Calculated properties

Within N12, S substituting for Sb (site 4 of 6) in In5AlSb6 in P3m1 (1 in 18) (remark: doubtful: it includes the strain energy of another functional's geometry) is found to have a substitutional energy of 0.31 eV.